Computed values

Within r2SCAN meta-GGA, triclinic La6 Rh4 Y1 (P1) is found to have a states at the Fermi level per eV per atom of its element (La 5d) of 0.88, a states at the Fermi level per eV per atom of its element (La 4f) of 0.088, a states at the Fermi level per eV per atom of its element (Y 4d) of 0.84 and a states at the Fermi level per eV per atom of its element (Rh 4d) of 0.21.